Calculated properties

We ran rev-vdW-DF2 with HSE06 band edges on Na on Zn's site in ZnInGaO4 (R3m) (with the pure elements as reservoirs) (remark: not checked against measurements) and found that its energy of defect formation with the Fermi level at the gap centre is 1.58 eV and its most stable charge state with the Fermi level at midgap is -1 e.
When the reaction [CH2O3S]H* + RuO4 → [CH2O3S]ORuO2(OH)* at a full inhibitor layer of methanesulfonic acid (bound by MeSO3H + OH* → CH3SO3* + H2O; 3.4 per nm²), less one molecule per cell, on amorphous SiO2 with 4.1 OH per nm² (1.45 nm² cell, gas at 10 Pa) is calculated with transition-state theory on optB88-vdW//r²SCAN+rVV10 (remark: not checked against measurements; an unconfirmed saddle; one patch of a glass that a learned potential made; the slab has a lower form; with estimated vibrations), the log10 of the net rate per site in s⁻¹ at 150 °C, ignoring competing reactions is -9.9, the log10 of the net rate per site in s⁻¹ at 250 °C, ignoring competing reactions is -8.0 and the log10 of the net rate per site in s⁻¹ at 350 °C, ignoring competing reactions is -7.4.